{"compound": "Hf3NbPd2", "space_group": "P4mm", "method": "r2SCAN+rVV10", "formation energy [eV per atom]": -0.40}
{"compound": "V6Mo3MnCr2", "space_group": "Cmmm", "method": "vdW-DF2", "formation energy [eV per atom]": -0.11}
{"compound": "BaCuGe2", "space_group": "R-3m", "method": "HSE06", "remark": "doubtful: it includes the strain energy of another functional's geometry", "formation energy [eV per atom]": -0.34}
{"compound": "hafnium monosulfide", "space_group": "P63/mmc", "method": "HSE06", "formation energy [eV per atom]": -1.52}
{"compound": "Hf3Pt2", "space_group": "P-3m1", "method": "PET-MAD-S 1.6 (machine-learned potential)", "formation energy [eV per atom]": -0.80}
{"compound": "MgCdZn2Te4", "space_group": "P3m1", "method": "PBEsol", "formation energy [eV per atom]": -0.48}
{"compound": "Sr2Rh3Zn", "space_group": "R-3m", "method": "PBEsol", "formation energy [eV per atom]": -0.30}
{"compound": "MgPbSn4Se6", "space_group": "P2/m", "method": "r²SCAN", "formation energy [eV per atom]": -0.60}
{"compound": "RbSi", "space_group": "P3m1", "method": "rev-vdW-DF2", "formation energy [eV per atom]": 0.07}
{"compound": "Mg2Hg2Te3Se", "space_group": "Fmm2", "method": "HSE06", "formation energy [eV per atom]": -0.70}
{"compound": "Ti3MoW2Ge2Si", "space_group": "Amm2", "method": "TPSS", "formation energy [eV per atom]": -0.47}
{"compound": "TaGaAl2", "space_group": "I4/mmm", "method": "LDA", "formation energy [eV per atom]": -0.33}
{"compound": "BaSrCdF6", "space_group": "Imm2", "method": "r2SCAN+SOC", "formation energy [eV per atom]": -3.59}
{"compound": "Ta4CuPtAl4", "space_group": "Amm2", "method": "mBEEF", "remark": "doubtful: it includes the strain energy of another functional's geometry", "formation energy [eV per atom]": -0.39}
{"compound": "Hf2Ta3N4", "space_group": "P-3m1", "method": "vdW-DF-cx", "remark": "doubtful: it includes the strain energy of another functional's geometry", "formation energy [eV per atom]": -1.63}
{"compound": "Sr3CaAu2Sb2", "space_group": "P-4m2", "method": "HSE06", "formation energy [eV per atom]": -0.97}